Simulation summary

Al-site W at the commensurate Al3Sc(111)/TaN(0001) heterointerface, with TaN in the WC structure type and Ta-terminated, one solute atom per 0.87 nm², matched at 1:4 surface cells, rotated by 0°, TaN strained by -1.6% and -1.6%; DFT (r2SCAN) (remark: not checked against measurements; an idealized interface, with no sites tried inside the TaN); E_seg at the most stable segregation site, relative to a substitutional site in bulk Al3Sc (negative if bound) 0.03 eV